Calculated properties

Within r²SCAN, sodium lithium chromium sulfide (Na3LiCr2S6) in No. 12 is found to have a saturation magnetization of 0.22 T and a spin polarization of the density of states at the Fermi level of 89 %.

Within r²SCAN+U, barium ytterbium manganese oxide (Ba4YbMn3O12) in No. 166 is found to have a saturation magnetization of 0.043 T and a spin polarization of the density of states at the Fermi level of 93 %.